DFT results

H in Rh with 2000 ppm of Ir impurities (−1.5 GPa, 150 °C) / PBE with harmonic solubility and trapping (remark: positive pressure is hydrostatic tension) / log₁₀ of the apparent Sieverts' constant KS in mol/(m³·√Pa): -3.26
H in Al doped with 2000 ppm Y at T = 150 °C / PBE with harmonic solubility and trapping / log₁₀ of the apparent Sieverts' constant KS in mol/(m³·√Pa): -7.96
H in Mo doped with 1000 ppm Sc at T = 150 °C / PBE with harmonic solubility and trapping / log₁₀ of the apparent Sieverts' constant KS in mol/(m³·√Pa): -6.66
H in Cu doped with 200 ppm Y at T = 300 °C / PBE with harmonic solubility and trapping / log₁₀ of the apparent Sieverts' constant KS in mol/(m³·√Pa): -4.45